Simulation summary

SevenNet-0+D3(BJ) (machine-learned potential) gives Sc2ZrHfO7 (Cmc21) (remark: without LO-TO splitting) a highest optical phonon frequency at Γ of 816 cm-1.
DFT-PBEsol gives WNbC2 (Pmm2) an E_f of -0.20 eV per atom.